First-principles data

We ran r2SCAN with HSE06 band edges on interstitial Ar in ZrO2 (space group P42/nmc) (remark: a lower state may be missing; the carriers may be the host's own; a further charge may be stable) and found that its maximum stable charge state is 4 e and its lowest charge state that is stable is -1 e.